DFT results

Q: What does PET-OMat-S (machine-learned potential) give for Cs2SnPbI6 in P4/m, #83?
A: The G_Hill is 6.10 GPa, the polycrystalline Young's modulus (Hill) is 16.10 GPa, the C11 is 19.19 GPa, the C12 is 12.67 GPa, the C13 is 9.48 GPa and the C33 is 35.42 GPa.

Task: estimate the PET-OMat-S+D3(BJ) (machine-learned potential) result for K2AgGaF6 in Fm-3m, #225 (keeping the K2AgInF6 lattice).
Answer: compression modulus 26 GPa

Q: What does HSE06@PBE give for CuAu-ordered Ga2PAs (under biaxial strain of -1.6% in the (001) plane)?
A: The computed Eg (direct) is 1.686 eV.
Measurements on GaP0.5As0.5 (alloy, F-43m) find a smallest direct gap of 2.04 eV (polycrystal, 1e+17 carriers per cm³, 300 K, electroreflectance).

Task: estimate the PBE result for Sr2ZrPbO6 in Fm-3m, #225 (remark: doubtful).
Answer: hole effective mass mh* harmonically averaged over directions 1.200 m₀